Crystal & Symmetry & Case & Theory & Remark & Result \\
\hline
the gas-phase reaction SeI2 → SeI + I & - & - & PBE0-D3(BJ) & - & Se-I bond distance to the departing ligand in the reactant complex 2.501 Å; cumulative Wiberg-Mayer bond order of the leaving ligand to the remaining fragment 1.00; reciprocal of the compliance constant of the bond that breaks 180 N/m; net Bader charge on the leaving group in the reactant -0.01 e; vertical bond dissociation energy, electronic energy only 199 kJ/mol \\
α-cristobalite SiO2(101) with 4.9 single silanols per nm² & - & band of the symmetric C-H stretch of CH2 bonded to C and Si (one mode per cell) at the reacting site after the step O-H* + Si(nPr)Cl3 → O-Si(nPr)Cl2* + HCl, 1.6 nm² cell & PBEsol & not checked against measurements; the product may have lower forms; rough, from few k-points & I$_{IR}$ per cell (in-plane, x + y) 1.6 km/mol \\
c-In$_2$O$_3$ & - & Fe-for-In substitution, charge +2, spin 3/2, on the In site with 6 O at a mean 2.18 Å, about S6 symmetry, nucleus: In with 6 O at 2.17 to 2.23 Å, 5.07 Å from the atom with the most spin, mean of 6 alike & DD-PBE0 on HSE06 geometries & - & NQCC of ¹¹⁵In 158 MHz; net spin within the atom's Voronoi cell 0.000 electrons \\
hexagonal Ru & P6$_3$/mmc & substrate-free layer, 1.41 nm thick, parallel to the (10$\bar{1}$0) plane, 12 atomic layers, both faces Ru-terminated and cut 0.78 Å above the next layer, 300 K, current along [0001] & r²SCAN & not checked against measurements; magnetic here, unlike the bulk, perhaps spuriously; functionals differ widely on its moments & ballistic Landauer conductance per unit width at μ − E$_F$ = -0.2 eV 20.7 G₀/nm; ballistic Landauer conductance per unit width at μ − E$_F$ = -0.1 eV 20.0 G₀/nm; ballistic Landauer conductance per unit width at μ − E$_F$ = +0.1 eV 19.3 G₀/nm; ballistic Landauer conductance per unit width at μ − E$_F$ = +0.2 eV 19.9 G₀/nm \\
α-AlF$_3$(01$\bar{1}$2) decorated with a single added AlF$_3$ unit & - & reaction Al(hfac)* + F* + Hhfac(g) → Al(hfac)2* + HF(g) at the added Al atom (originally bonded to 5 F), 1.92 nm² cell & r²SCAN+rVV10 & not checked against measurements; a state may be metastable; crowded by its periodic images & ΔE$_{rxn}$ for the ligand-uptake step -0.90 eV \\
Hf$_{0.5}$Zr$_{0.5}$O$_2$ in the antipolar Pbca structure with a cation-site Sn doping level of 37.5% & - & stress-free, one quasi-random Sn12Hf10Zr10O64 cell & HSE06 on r²SCAN+rVV10 geometries & not checked against measurements & calculated energy band gap (counting any defect levels) 4.57 eV \\
H2O impurity (one molecule, intact or as two OH) in underdense amorphous InGaZnO$_4$ (5.53 g/cm³) & - & mean over sites beside voids, Fermi level at the conduction band minimum, against water vapour & HSE06 & a learned potential made the glass; not checked against measurements, and a related check on crystals missed; without dispersion & formation energy (charge 0, as two hydroxyls) -1.07 eV; formation energy (charge 0, as a whole molecule) -0.71 eV \\
atomic S adsorbed on Ir(111), with a quarter layer of O in fcc hollows (2×2) & - & coverage 0.98 per nm² & RPBE & not checked against measurements & adsorbate binding energy E$_b$ (more negative = stronger binding) -4.25 eV \\